First-principles data

one Ag atom on free-standing monolayer h-BN with a four-atom hole (one N and its three neighbours) whose 6 rim atoms are replaced by O was studied in r2SCAN+rVV10 (remark: not checked against measurements), where its cross-layer diffusion barrier starting at the landing site equals 0.81 eV.
Within B2GP-PLYP-D3(BJ)//ωB97X-D3(BJ), the gas-phase dissociative ionization e⁻ + Nb(OMe) → Nb + OCH3⁺ (rearranged) + 2 e⁻ (remark: not checked against measurements) is found to have a thermochemical reaction threshold ΔE(0 K) of 11.50 eV.
Within r2SCAN + T-matrix and Boltzmann transport, a Fe$_{Si}$ center in 4H-carborundum (polytype 4H, site Si_h, defect charge q = 0, directional avg.) (remark: this method missed its lab check) is found to have a number density of defects degrading the 300 K lattice thermal conductivity by 10% of 8.1e+18 cm⁻³ and a number density of defects degrading the 300 K lattice thermal conductivity by 50% of 1.7e+20 cm⁻³.
Within HSE06 at r2SCAN's lattice, B on Si's site next to Mg on Si's site in alpha-quartz SiO2 [P3221] (charge 0, C1 symmetry, local vibrational mode: the 3rd highest of 4, in a phonon gap) (remark: its lab check passed, but had no case like this; may lie within the host's longitudinal optical band) is found to have a vibrational frequency in the harmonic approximation of 921 cm⁻¹.
a freestanding rutile-type TiO$_2$ (P42/mnm) nanosheet with (100) faces and a thickness of 6 cation layers (2 by 2 cell, each surface having taken up 5 H$_2$O for every 54 Å²) was studied in r2SCAN+rVV10 (remark: not checked against measurements; some molecules are loosely bound and turn easily; sensitive to the arrangement of H; the k-mesh can miss a band edge), where its depth of the bulk conduction band minimum below the mean vacuum level of the two faces equals 4.11 eV.
Within r2SCAN meta-GGA, wurtzite Zn0.67Mg0.33O with Sn on 2.08% of the cation sites and compensating vacancies on 2.08% of the cation sites (stress-free, one quasi-random Zn30Mg16SnO48 cell) (remark: not checked against measurements) is found to have a clamped static relative permittivity perpendicular to the c axis of 7.51 and a static dielectric tensor component ε$_{33}$ at fixed strain of 9.21.
the Ne + Cs system (two neutral atoms in free space) (lowest state found, E(AB) − E(A) − E(B)) was studied in scalar-relativistic PBE0 (remark: not checked against measurements), where its E$_{int}$ at R = 0.6 Å equals 621.0 eV, its E$_{int}$ at R = 0.7 Å equals 387.6 eV, its E$_{int}$ at R = 0.8 Å equals 241.1 eV, its E$_{int}$ at R = 0.9 Å equals 149.6 eV, its E$_{int}$ at R = 1 Å equals 94.85 eV and its E$_{int}$ at R = 1.1 Å equals 62.15 eV.
aqueous-phase scission of the germanium–oxygen bond in Ge(OH)$_3$-OGeH$_3$ (a molecular model for GeO$_2$) by H$_2$O$_2$ (whose oxygen–oxygen bond stays intact) (3 additional explicit H₂O, etchant at 1 mol L⁻¹, associative reaction path) was studied in ωB97M-V/SMD//B3LYP-D4 (remark: this method missed its lab check), where its ΔG‡ component at 25 °C from the electronic energy in vacuum equals -81.8 kJ mol⁻¹, its continuum solvation contribution to the Gibbs energy of activation at 25 °C equals 74.3 kJ mol⁻¹, its ZPE contribution to ΔG‡ at 25 °C equals 2.3 kJ mol⁻¹, its ΔH‡_thermal (25 °C, excl. ZPE) equals -4.8 kJ mol⁻¹ and its −TΔS‡ at 25 °C equals 65.4 kJ mol⁻¹.
P on O's site in monoclinic HfO2 [P21/c] (charge +2, spin 1/2, on the O site with 3 Hf at a mean 2.08 Å, about C1 symmetry, nucleus: O with 4 Hf at 2.04 to 2.27 Å, 2.55 Å from the atom with the most spin) was studied in r2SCAN on HSE06 geometries (remark: this charge is never the stable one; in a test radical the isotropic part was over 25% off the all-electron value), where its isotropic part of the ¹⁷O hyperfine tensor equals -13.1 MHz and its b(¹⁷O) in A∥ = a + 2b equals -3.65 MHz.
Within r2SCAN meta-GGA, C on Si's site next to a vacancy of N in β-Si3N4 [P63/m] (charge +3, on the N site with 3 Si at 1.73 Å, atom: N with 1 C at 1.40 Å and 2 Si at 1.82 to 1.84 Å, 1.4 Å from the defect) is found to have a ground-state Bader charge of N of -1.81 e and a change in N Bader charge relative to the perfect crystal of 0.50 e.
An In atom (neighbours O at 2.12, 2.13 and 2.14 Å; nearest metal In at 3.14 Å; 1.74 Å from the defect) with the most spin in its sphere at an O vacancy (charge +1; the missing O was bonded to 1 In and 2 Ga; nearest metals In at 1.7 Å, Ga at 2.0 Å, Ga at 2.0 Å, Ga at 3.6 Å and Ga at 3.8 Å) in amorphous In-Ga-Zn oxide (In:Ga:Zn = 1:2:1) was studied in HSE06 on r2SCAN geometries (remark: a learned potential made the glass; this form is never the stable one in HSE06), where its s contribution to the local spin moment in the PAW sphere equals 0.215 electrons, its p contribution to the atom's net spin in its projector augmented-wave (PAW) sphere equals 0.097 electrons and its spin-up minus spin-down d occupation in the atom's PAW sphere equals 0.000 electrons.
cluster of 4 Rh atoms on Pt(111) (most stable flat-lying geometry) was studied in r2SCAN+rVV10 (remark: includes a change of the slab's own moment), where its r$_{min}$(Rh-Rh) within the cluster equals 2.56 Å, its d$_{min}$ to surface Pt equals 2.58 Å, its q$_B$(cluster) equals 0.64 e, its μ$_{spin}$(cluster), Hirshfeld equals 5.7 μB and its adhesion energy relative to the free cluster frozen in its supported geometry (positive = bound) equals 11.01 eV.
A C atom (bonded to 2 H and 2 C; C-C 1.50 to 1.52 Å) of intact adsorbed Ru(EtCp)2 on pristine RuAl (110) facet (adsorbed at an areal density of 1.00/nm²) was studied in PBEsol ΔSCF on r2SCAN+rVV10 geometries (remark: not checked against measurements; partly dissociated, with a bond stretched by over 18%; at best metastable, as a reacted form is lower), where its core-level C 1s binding-energy shift (relative to C bonded to 2 H and 2 C in gaseous Ru(EtCp)2, after adding the adsorbate-free surface's work function) equals -0.56 eV.
the silicon (111) surface, fully hydrogen-terminated with one H per top Si atom, after adsorbing 3.5 HF per nm² (cell area 1.15 nm²) was studied in rev-vdW-DF2//r2SCAN+rVV10 (remark: a rebuilt layer, which a real surface needn't reach; r2SCAN+rVV10 missed its lab check on level shifts), where its vacuum level offset between the modified and unmodified surfaces (modified minus unmodified), referenced to the bulk-like region of the slab equals 0.47 eV.
A C atom (bonded to H and 2 C; one of 2 alike) of intact adsorbed Pt(MeCp)Me3 on bare Pnma-NiSi(010) (shortest cell edge along b) (adsorbed at an areal density of 0.89/nm²) was studied in r2SCAN+rVV10 (remark: the thin slab distorts; the surface is metastable, as it has a lower form; partly dissociated, with a bond stretched by over 18%; at best metastable, as a reacted form is lower), where its interatomic distance between bonded C and H atoms equals 1.08 Å, its smallest bonded C–C distance equals 1.38 Å, its C-C bond length (max) equals 1.43 Å and its vertical position with respect to the top non-H surface atom prior to adsorption equals 3.0 Å.
the reaction C6H6* + O* → cyclo[CCHCHCHCHCH]* + OH* on Mo(321) was studied in rev-vdW-DF2 (remark: this method missed its lab check), where its E$_{TS}$ − E$_{IS}$, with the reactants adsorbed separately as the initial state equals 1.39 eV.
Within B2GP-PLYP-D3(BJ)//ωB97X-D3(BJ), gaseous Cr(CO)2 (name: dicarbonylchromium) (remark: not checked against measurements; a ground state's spin is unsure) is found to have an adiabatic electron affinity EA_ad of 0.73 eV and a vertical photodetachment energy of the anion of 0.85 eV.
the reaction Ta(CO)* → Ta* + CO* on Si-terminated TaSi2(10-12) was studied in optB88-vdW//rev-vdW-DF2 (remark: this method puts whole depositions too far uphill; the surface itself rearranges), where its energy of reaction with all species adsorbed separately equals 0.97 eV.
gaseous B(NH3)⁻ (singlet, in loosely held pieces, anion of: ammineboron) was studied in ωB97X-D3(BJ), where its ZPVE equals 0.702 eV, its lowest harmonic frequency equals 37 cm⁻¹ and its ω$_{max}$ (harmonic) equals 4248 cm⁻¹.
Within r2SCAN meta-GGA, interstitial Mo in a-C:H (36 at.% H) (charge state 0, averaged over the lowest-energy site in each cell) (remark: not checked against measurements; the glass is a bond-switching model; an electronic state is unsure) is found to have an E$_{sol}$ (ref. bulk Mo) of 2.13 eV and a dissolution energy with respect to a free Mo atom of -3.49 eV.
Within r2SCAN ΔSCF on r2SCAN+rVV10 geometries, an F atom (bonded to W, and to In of the surface; one of 2 alike) of intact adsorbed WF6 on OH-terminated amorphous InGaZnO$_4$ (6.9 OH nm⁻²) (adsorbed at an areal density of 0.86/nm²) (remark: not checked against measurements; one small patch, and a learned potential made the glass; the surface is metastable, as it has a lower form; a bond of the surface opens) is found to have a ΔE$_B$(F 1s) relative to W-bonded F in WF$_6$ gas of -3.60 eV, a F 1s initial-state shift vs. W-bound F in WF$_6$(g) of -2.36 eV and a screening term in ΔE$_B$(F 1s) relative to W-bound F in WF$_6$(g) of -1.24 eV.
conversion of surface-bound cyclo[CCHCHCHCHCH] to cyclo[CCCHCHCHCH] by O adatoms, with OH* as co-product, on Rh(211) was studied in harmonic transition-state theory on r2SCAN+rVV10//rev-vdW-DF2 (remark: the same calculation in rev-vdW-DF2 missed its lab check on barriers; the slab's lower magnetic state isn't used), where its log10 k$_{fwd}$ (s⁻¹ per site, unit coverages) at 200 °C equals -0.9, its log10 k$_{fwd}$ (s⁻¹ per site, unit coverages) at 300 °C equals 1.5, its log10 k$_{fwd}$ (s⁻¹ per site, unit coverages) at 400 °C equals 3.3 and its log10 of the reverse rate constant in s⁻¹ at 300 °C, per site at unit coverages equals 2.1.
La-doped wurtzite GaN with La on 8.33% of cation sites ((0001) film, +2% epitaxial strain, one Ga$_{44}$La$_4$N$_{48}$ SQS supercell) was studied in r2SCAN meta-GGA (remark: not checked against measurements), where its square of the thickness-mode electromechanical coupling factor k$_t$ equals 3.4 %.
An O atom (bonded to 1 C at 1.47 Å and 1 Si at 1.64 Å with an angle of 115°; bonded to the added C; 0.8 Å into the amorphous SiO2 from the interface at the Si face (0001) of 4H-SiC) at interstitial C (charge 0; 1.0 Å into the amorphous SiO2 from the interface at the Si face (0001) of 4H-SiC) in a stack of SiO$_2$/4H-SiC stack with (0001) and (000-1) interfaces was studied in HSE06 ΔSCF (remark: atoms' shifts narrowly missed their lab check; one small model of the interface; a bond of the stack has broken), where its E$_B$ − ⟨E$_B$⟩ for O 1s (average taken inside the amorphous SiO$_2$ without the defect) equals -0.91 eV.